DFT results

TaIr in Pmma
functional: optB88-vdW
density of states within about 0.4 eV of the Fermi energy: 0.781 states/eV per atom

D022 vanadium trialuminide, Si$_\text{V}$, 1/9 substitution
functional: r²SCAN
lattice parameter a: 3.778 Å
cell length c: 8.188 Å
⟨d⟩ from the doped site to its 12 NNs: 2.775 Å
volumetric strain based on volume per atom: 1.170 %